First-principles data

Fe2CrTi3(PO4)6 (P1) | r²SCAN+U | calculated least direct gap 0.68 eV
RbCdBr2F (P21/m) | HSE | calculated least direct gap 4.37 eV | calculated band gap with spin-orbit coupling 4.17 eV
TlBi2O4Cl (P4/mmm) | HSE | calculated least direct gap 2.98 eV | calculated band gap with spin-orbit coupling 2.18 eV | calculated least direct gap with spin-orbit coupling 2.81 eV
CaCoF₅ (C2/c) | HSE | calculated least direct gap 4.37 eV
GdAgP₄O₁₂ (P2₁/c) | HSE | calculated least direct gap 5.68 eV
NaRaH₃ (Pm-3m) | HSE | calculated least direct gap 3.95 eV | calculated band gap with spin-orbit coupling 3.20 eV | calculated least direct gap with spin-orbit coupling 3.76 eV
C₁₆H₈S₃ (Pmn2₁) | r²SCAN+rVV10 | calculated least direct gap 2.59 eV
Rb₆Au₂Br₃Cl (C2/m) | HSE | calculated least direct gap 3.91 eV | calculated band gap with spin-orbit coupling 3.71 eV | calculated least direct gap with spin-orbit coupling 3.85 eV